Calculated properties

Q: What does r2SCAN give for a free-standing 0.76 nm diameter [110] nanowire of cubic copper (Fm3̄m) (longitudinal transport at 300 K, 10 atoms per period, from projections onto atom-centered spheres)?
A: The fraction of the ballistic conductance carried by undercoordinated atoms is 80.0 %.

Task: estimate the r2SCAN result for a free-standing 1.75 nm thick (0001) film of hexagonal molybdenum phosphide (P6̄m2) (11 atomic layers, Mo-terminated on both sides, ordered F adlayer of 5.5 atoms/nm² on the top surface, T = 300 K, transport along [112̄0], projected onto atomic spheres).
Answer: fraction of the ballistic conductance carried by the adsorbed F atoms 0.9 %, G_layer/G_total (ballistic, layer 1 from the top, Mo) 26.2 %, G_layer/G_total (ballistic, layer 2 from the top, P) 0.6 %, G_layer/G_total (ballistic, layer 3 from the top, Mo) 14.8 %, G_layer/G_total (ballistic, layer 4 from the top, P) 0.6 % and G_layer/G_total (ballistic, layer 5 from the top, Mo) 11.8 %

Task: estimate the r2SCAN result for a free-standing 2.32 nm thick (110) film of cubic ruthenium aluminide (Pm3̄m) (thickness 11 ML, temperature 300 K, current direction [001], resolved by atomic-sphere weights) (remark: magnetic here, unlike the bulk, perhaps spuriously; functionals differ widely on its moments).
Answer: fraction of the ballistic conductance carried by layer 1 from the top (Al/Ru) 9.5 %, fraction of the ballistic conductance carried by layer 2 from the top (Al/Ru) 8.6 %, fraction of the ballistic conductance carried by layer 3 from the top (Al/Ru) 8.8 %, fraction of the ballistic conductance carried by layer 4 from the top (Al/Ru) 9.2 %, fraction of the ballistic conductance carried by layer 5 from the top (Al/Ru) 9.0 % and fraction of the ballistic conductance carried by layer 6 from the top (Al/Ru) 9.5 %

Q: What does r2SCAN give for a free-standing 1.28 nm thick (100) film of orthorhombic nickel monosilicide (Pnma) (20 atomic layers thick, Si surface and Ni subsurface layers 0.87 Å apart on each side before relaxation, [010] transport at 300 K, resolved by projection onto atom-centered spheres)?
A: The G_layer/G_total (ballistic, layer 1 from the top, Si) is 2.9 %, the G_layer/G_total (ballistic, layer 2 from the top, Ni) is 11.8 %, the G_layer/G_total (ballistic, layer 3 from the top, Ni) is 9.1 %, the G_layer/G_total (ballistic, layer 4 from the top, Si) is 1.9 %, the G_layer/G_total (ballistic, layer 5 from the top, Si) is 2.0 % and the G_layer/G_total (ballistic, layer 6 from the top, Ni) is 6.3 %.

Task: estimate the r2SCAN result for a free-standing 1.15 nm thick (111) film of cubic aluminum (Fm3̄m) (slab of 5 atomic layers, ordered O adlayer (7.3 atoms/nm²) on the top surface, 300 K, transport along [101̄], projected onto atomic spheres).
Answer: fraction of the ballistic conductance carried by the adsorbed O atoms 6.2 %, relative contribution of atomic layer 1 from the top to the ballistic conductance 11.8 %, relative contribution of atomic layer 2 from the top to the ballistic conductance 20.3 %, relative contribution of atomic layer 3 from the top to the ballistic conductance 19.0 %, relative contribution of atomic layer 4 from the top to the ballistic conductance 21.7 % and relative contribution of atomic layer 5 from the top to the ballistic conductance 21.0 %

Task: estimate the r2SCAN result for a free-standing 0.45 nm thick (100) film of cubic rhodium aluminide (Pm3̄m) (3-atomic-layer slab, Al termination on both surfaces, 300 K, current ∥ [010], atomic-sphere projection) (remark: the relaxation wasn't fully converged; magnetic here, unlike the bulk, perhaps spuriously; functionals differ widely on its moments).
Answer: G_layer/G_total (ballistic, layer 1 from the top, Al) 16.9 % and G_layer/G_total (ballistic, layer 2 from the top, Rh) 66.2 %

Q: What does r2SCAN give for a free-standing 0.82 nm diameter [110] nanowire of MoSi2 (I4/mmm) (18 atoms per repeat, as Mo6Si12, 300 K, current along the wire, by projection on atomic spheres) (remark: magnetic here, unlike the bulk, perhaps spuriously; functionals differ widely on its moments; its moments gain little, and may vanish with more k-points)?
A: The fraction of the ballistic conductance carried by undercoordinated atoms is 99.0 %.

Q: What does r2SCAN give for a free-standing 1.84 nm thick (110) film of CuAl2 (I4/mcm) (17 atomic layers, both faces Al-terminated and cut 1.35 Å above the next Al layer, with 4.9 H atoms/nm² adsorbed in an ordered layer on the top face, 300 K, current along [001], by projection on atomic spheres)?
A: The fraction of the ballistic conductance carried by the adsorbed H atoms is 0.3 %, the G_layer/G_total (ballistic, layer 1 from the top, Al) is 3.9 %, the G_layer/G_total (ballistic, layer 2 from the top, Al) is 2.3 %, the G_layer/G_total (ballistic, layer 3 from the top, Cu) is 12.0 %, the G_layer/G_total (ballistic, layer 4 from the top, Al) is 2.3 % and the G_layer/G_total (ballistic, layer 5 from the top, Al) is 5.4 %.